With r²SCAN, we obtain for Nb2NiSi2 [Immm, #71] a stiffness coefficient c11 of 366 GPa, a stiffness coefficient c12 of 148 GPa, a stiffness coefficient c13 of 125 GPa, a stiffness coefficient c22 of 373 GPa, a stiffness coefficient c23 of 118 GPa and a stiffness coefficient c33 of 419 GPa.
With HSE06, we obtain for C5H12MnN2O9 [P-1, #2] a computed band gap E_g of 3.69 eV.
With r²SCAN, we obtain for GdWN3 [P21/m] a Gd 5d orbital occupancy per atom of 1.3, a Gd 5d-band center vs. VBM (occupied states) of -2.64 eV, a Gd 4f orbital occupancy per atom of 7.1, a Gd 4f-band center vs. VBM (occupied states) of -3.28 eV, a W 5d orbital occupancy per atom of 3.4 and a W 5d-band center vs. VBM (occupied states) of -3.82 eV.
With r²SCAN+rVV10, we obtain for CrSnSe4 [C2/m, #12] a stiffness coefficient c11 of 43.5 GPa, a stiffness coefficient c12 of 29.5 GPa, a stiffness coefficient c13 of 21.9 GPa, a stiffness coefficient c22 of 81.7 GPa, a stiffness coefficient c23 of 35.2 GPa and a stiffness coefficient c33 of 105 GPa.
Calculations on NiV2S5 [Cmcm, #63] with r²SCAN+rVV10 yield a plasma frequency ω_p of 0.53 eV, an RMS Fermi velocity of 1.35 ×10⁵ m/s, an electrical resistivity times electron MFP of 272 ×10⁻¹⁶ Ω m², a minimum plasma frequency of 0.21 eV, a Drude plasma energy (maximum over directions) of 0.74 eV and a best-axis ρλ of 146 ×10⁻¹⁶ Ω m².
Calculations on ordered ZrGa0.75Al0.25 [Pmm2, #25] with r²SCAN yield a plasma frequency ω_p of 3.93 eV, an RMS Fermi velocity of 4.54 ×10⁵ m/s, an electrical resistivity times electron MFP of 14.9 ×10⁻¹⁶ Ω m², a minimum plasma frequency of 2.84 eV, a Drude plasma energy (maximum over directions) of 5.28 eV and a best-axis ρλ of 7.84 ×10⁻¹⁶ Ω m².
With r²SCAN, we obtain for Hf3IrPd2Al3 [P-62m, #189] a ⟨ε_2^inter⟩ (800–2500 nm) of 29.
Calculations on RbTlS [Pnma, #62] with r²SCAN+rVV10 yield a mean atoms-in-molecules (AIM) basin volume for Rb of 28.2 Å³, a mean atoms-in-molecules (AIM) basin volume for Tl of 36.1 Å³ and a mean atoms-in-molecules (AIM) basin volume for S of 32.4 Å³.